At the RPBE//rev-vdW-DF2 level, the reaction SiH2I2* → SiHI2* + H* on Si-terminated IrSi(011) (axes b < a < c) precovered with 2.5 CH2CHCH2 per nm² (A = 1.57 nm²) (remark: the layer rearranges into a higher form than its reference, and a lower one may exist) shows a reverse barrier referenced to the products adsorbed separately of 1.98 eV. At the rev-vdW-DF2 level, the surface reaction HCOOH* → HCO* + OH* on Ru(0001) precovered with 1.3 (Cp)/nm² (A = 1.59 nm²) (remark: this method missed its lab check on clean surfaces' barriers; an adsorbed state may be short-lived) shows a reverse barrier referenced to the products adsorbed separately of 0.73 eV. According to rev-vdW-DF2, the reaction N2O* → NO* + N* on Rh(111) precovered with 9.9 O per nm² (1.01 nm² cell) (remark: this method missed its lab check on clean surfaces' barriers; the layer rearranges into a higher form than its reference, and a lower one may exist; the barrier may be far too high, as the path may not begin at the reactant's lowest pose; the search may have missed a lower arrangement of the layer; the saddle is mainly another motion than the bond's breaking) has a reverse barrier referenced to the products adsorbed separately of 1.19 eV. According to r²SCAN+rVV10//rev-vdW-DF2, the decomposition of SiH3Cl* to SiH2Cl* + H* over Co/Si-terminated CoSi(100) in the presence of coadsorbed CH2CHCH2 (3.4 nm⁻²) (A = 1.17 nm²) (remark: the same calculation in rev-vdW-DF2 missed its lab check on clean surfaces' barriers; the layer rearranges into a higher form than its reference, and a lower one may exist; the slab's lower magnetic state isn't used) has a reverse barrier referenced to the products adsorbed separately of 0.88 eV, a TS energy vs. gas-phase reactant of -1.00 eV and a TS energy shift, covered minus clean surface, gas-referenced of 0.40 eV. According to rev-vdW-DF2, the reaction Si3H8* + F* → SiH3SiH2SiH2* + HF* on Si-terminated PtSi(011) (axes b < a < c) precovered with 5.1 F per nm² (A = 1.58 nm²) (remark: this method missed its lab check on clean surfaces' barriers) has a reverse barrier referenced to the products adsorbed separately of 1.43 eV. According to RPBE//rev-vdW-DF2, the reaction AlH(CH3)2* → Al(CH3)2* + H* on Al/Ir-terminated IrAl(110) precovered with 7.8 CH3 per nm² (1.02 nm² cell) (remark: an adsorbed state may be short-lived; the surface itself rearranges; the layer rearranges into a higher form than its reference, and a lower one may exist) has a reverse barrier referenced to the products adsorbed separately of 1.48 eV. At the RPBE//rev-vdW-DF2 level, the reaction SiH3CH3* → CH3* + SiH3* on Ni/Si-terminated NiSi(111) precovered with 1.9 (Cp) per nm² (1.54 nm² cell) (remark: only an estimate, as no saddle converged) shows a reverse barrier referenced to the products adsorbed separately of 2.38 eV and a TS energy vs. gas-phase reactant of 1.40 eV. According to optB88-vdW//rev-vdW-DF2, SiH4* → SiH3* + H* on acac-precovered Mo(321) (1.8 acac/nm²) (1.67 nm² cell, acac: acetylacetonate) (remark: the same calculation in rev-vdW-DF2 missed its lab check on clean surfaces' barriers; the layer has a lower arrangement that the search missed) has a reverse barrier referenced to the products adsorbed separately of 1.68 eV and a TS energy vs. gas-phase reactant of -1.46 eV. At the RPBE//rev-vdW-DF2 level, cleavage of Si3H8* into SiH3SiHSiH3* + H* on a NiSi2(111) slab terminated by Si and pre-covered by 5.2 CH2CHCH2 per nm² (A = 1.15 nm²) (remark: the surface itself rearranges; the layer has a lower arrangement that the search missed; the layer rearranges into a lower form than its reference; the search may have missed a lower arrangement of the layer; the barrier may be too low, as DFT didn't follow the whole path) shows a reverse barrier referenced to the products adsorbed separately of 0.52 eV. According to RPBE//rev-vdW-DF2, the reaction Ru(PF3)2* → Ru(PF3)* + PF3* on the Ru/Si termination of CsCl-type RuSi(110) precovered by Si at 14.4 per nm² (A = 0.97 nm²) (remark: an adsorbed state may be short-lived; the barrier may be too high, as the path starts above the reactants' lowest state; the surface itself rearranges) has a reverse barrier referenced to the products adsorbed separately of 1.31 eV. According to rev-vdW-DF2, the reaction Al(CH3)* → Al* + CH3* on Al/Rh-terminated RhAl(110) precovered with 4.0 Cl per nm² (A = 1.01 nm²) (remark: this method missed its lab check on clean surfaces' barriers; the layer rearranges into a higher form than its reference, and a lower one may exist; an adsorbed state may be short-lived; the barrier may be too high, as the path starts above the reactants' lowest state) has a reverse barrier referenced to the products adsorbed separately of 0.34 eV. At the r²SCAN+rVV10//rev-vdW-DF2 level, the reaction Si3H8* → SiH3SiH2* + SiH3* on Si-terminated TaSi2(10-12) precovered with 7.9 CH3 per nm² (A = 1.53 nm²) (remark: the same calculation in rev-vdW-DF2 missed its lab check on clean surfaces' barriers; the surface itself rearranges; the layer rearranges into a higher form than its reference, and a lower one may exist; an adsorbed state may be short-lived; the layer has a lower arrangement that the search missed; counts from the reactant's rearranged layer; the top may be too high, as its layer is in a higher form than the reactant's; further bonds break past the saddle) shows a reverse barrier referenced to the products adsorbed separately of 2.28 eV. At the optB88-vdW//rev-vdW-DF2 level, the dissociation of adsorbed Co(CO)2 into adsorbed Co(CO) and CO on the Al/Co-terminated CoAl(110) surface already bearing 6.6 CO per nm² (A = 0.91 nm²) (remark: the same calculation in rev-vdW-DF2 missed its lab check on clean surfaces' barriers) shows a reverse barrier referenced to the products adsorbed separately of 0.65 eV and a TS energy shift, covered minus clean surface, gas-referenced of 1.25 eV. At the RPBE//rev-vdW-DF2 level, CH3CH2I* → CH3CHI* + H* on Ir(111) precovered with 2.9 CH2CHCH2/nm² (A = 1.03 nm²) (remark: the layer rearranges into a higher form than its reference, and a lower one may exist) shows a reverse barrier referenced to the products adsorbed separately of 0.99 eV and a TS energy shift, covered minus clean surface, gas-referenced of 1.32 eV. At the rev-vdW-DF2 level, SiH3Cl(ads) → SiH2Cl(ads) + H(ads) on C54 TiSi2(111) (Si termination, C6H6 precoverage 1.7 nm⁻²) (A = 1.82 nm²) (remark: this method missed its lab check on clean surfaces' barriers) shows a reverse barrier referenced to the products adsorbed separately of 0.53 eV and a TS energy vs. gas-phase reactant of -0.51 eV. According to RPBE//rev-vdW-DF2, the reaction HI* → H* + I* on Si-terminated MnP-type RhSi(011) (axes b < a < c) precovered with 8.8 I per nm² (A = 1.58 nm²) (remark: the layer rearranges into a higher form than its reference, and a lower one may exist; the barrier may be too high, as the path starts above the reactants' lowest state; the barrier may be too low, as DFT didn't follow the whole path) has a reverse barrier referenced to the products adsorbed separately of 0.60 eV. At the rev-vdW-DF2 level, SiHCl3(ads) → SiHCl2(ads) + Cl(ads) on MoSi2(112) (tetragonal, Si termination, Br precoverage 6.5 nm⁻²) (A = 1.24 nm²) (remark: this method missed its lab check on clean surfaces' barriers; the surface itself rearranges; the layer rearranges into a higher form than its reference, and a lower one may exist; the layer has a lower arrangement that the search missed; the barrier may be too high, as the path starts above the reactants' lowest state; counts from the reactant's rearranged layer; the top may be too high, as its layer is in a higher form than the reactant's) shows a reverse barrier referenced to the products adsorbed separately of 2.06 eV. According to r²SCAN+rVV10//rev-vdW-DF2, the elementary step H2* → 2 H* on the Al-terminated (110) surface of Al3Ta bearing 15.8 preadsorbed Ta per nm² (A = 1.4 nm²) (remark: the same calculation in rev-vdW-DF2 missed its lab check on clean surfaces' barriers) has a reverse barrier referenced to the products adsorbed separately of 2.07 eV and a TS energy vs. gas-phase reactant of -0.48 eV. According to RPBE//rev-vdW-DF2, the reaction SiH3CH3* → CH3* + SiH3* on Si-terminated CoSi2(111) precovered with 6.3 CH2CHCH2 per nm² (1.12 nm² cell) (remark: the surface itself rearranges; the layer rearranges into a higher form than its reference, and a lower one may exist; the barrier may be too high, as the path starts above the reactants' lowest state; a structure isn't fully relaxed; the search may have missed a lower arrangement of the layer; the barrier may be too low, as DFT didn't follow the whole path) has a reverse barrier referenced to the products adsorbed separately of 2.74 eV. According to r²SCAN+rVV10//rev-vdW-DF2, the elementary step AlH(CH3)2* → AlH(CH3)* + CH3* on Al3Sc(111) (Al/Sc termination) precovered with 4.3 N(CH3)2 per nm² (A = 1.16 nm²) (remark: the same calculation in rev-vdW-DF2 missed its lab check on clean surfaces' barriers; the layer rearranges into a higher form than its reference, and a lower one may exist; the barrier may be far too high, as the path may not begin at the reactant's lowest pose; the surface itself rearranges) has a reverse barrier referenced to the products adsorbed separately of 1.38 eV. At the r²SCAN+rVV10//rev-vdW-DF2 level, the reaction Al(CH3)3* → Al(CH3)2* + CH3* on Al-terminated γ-TiAl(110) precovered with 4.4 N(CH3)2 per nm² (A = 1.37 nm²) (remark: the same calculation in rev-vdW-DF2 missed its lab check on clean surfaces' barriers; the layer rearranges into a higher form than its reference, and a lower one may exist; the saddle has no imaginary mode on a rigid slab; the slab's lower magnetic state isn't used) shows a reverse barrier referenced to the products adsorbed separately of 1.47 eV. According to r²SCAN+rVV10//rev-vdW-DF2, the reaction H2* → 2 H* on Ni-terminated δ-Ni2Si(100) (axes b < a < c) precovered with 13.4 Si per nm² (1.05 nm² cell) (remark: the same calculation in rev-vdW-DF2 missed its lab check on clean surfaces' barriers; the surface itself rearranges) has a reverse barrier referenced to the products adsorbed separately of 2.51 eV. According to optB88-vdW//rev-vdW-DF2, the surface reaction SiHI2(a) → SiI2(a) + H(a) on the Si termination of Mo3Si(110) in the presence of 11.8 preadsorbed Si atoms per nm² (A = 1.35 nm²) (remark: the same calculation in rev-vdW-DF2 missed its lab check on clean surfaces' barriers; the surface itself rearranges; an adsorbed state may be short-lived) has a reverse barrier referenced to the products adsorbed separately of 1.02 eV. At the rev-vdW-DF2 level, SiH3N(CH3)2* dissociation to N(CH3)2* and SiH3* on Si-precovered, Si-terminated NbSi2(10-12) (13.7 added atoms/nm²) (A = 1.53 nm²) (remark: this method missed its lab check on clean surfaces' barriers; the surface itself rearranges; the layer rearranges into a higher form than its reference, and a lower one may exist; the layer has a lower arrangement that the search missed) shows a reverse barrier referenced to the products adsorbed separately of 1.05 eV. At the RPBE//rev-vdW-DF2 level, the reaction Al(CH3)3* → Al(CH3)2* + CH3* on Al-terminated RuAl(100) precovered with 1.9 PF3 per nm² (A = 1.07 nm²) shows a reverse barrier referenced to the products adsorbed separately of 0.51 eV, a TS energy vs. gas-phase reactant of 0.07 eV and a TS energy shift, covered minus clean surface, gas-referenced of -0.23 eV. At the optB88-vdW//rev-vdW-DF2 level, NiCl2* → NiCl* + Cl* on H-precovered Al/Ni-terminated NiAl(110) (12.8 H/nm²) (A = 0.94 nm²) (remark: the same calculation in rev-vdW-DF2 missed its lab check on clean surfaces' barriers; the barrier may be too high, as the path starts above the reactants' lowest state; the saddle has no imaginary mode on a rigid slab; the layer rearranges into a higher form than its reference, and a lower one may exist) shows a reverse barrier referenced to the products adsorbed separately of 0.52 eV, a TS energy vs. gas-phase reactant of -2.60 eV and a TS energy shift, covered minus clean surface, gas-referenced of 0.26 eV. At the rev-vdW-DF2 level, the dissociation of adsorbed AlH(CH3)2 into adsorbed Al(CH3)2 and H on the F-covered, Al-terminated Al3Ti(110) surface (15.0 F nm⁻²) (A = 1.4 nm²) (remark: this method missed its lab check on clean surfaces' barriers; the surface itself rearranges; the layer has a lower arrangement that the search missed; the saddle has no imaginary mode on a rigid slab; may include a further rebuilding of the surface) shows a reverse barrier referenced to the products adsorbed separately of 1.57 eV.